Calculated properties

ZnCd$_3$Te$_2$Se$_2$ (C2, no. 5); HSE06 (remark: doubtful: it includes the strain energy of another functional's geometry); energy of mixing from Cd3ZnTe4 and Cd3ZnSe4 in the I-42m structure: 9.075 meV/atom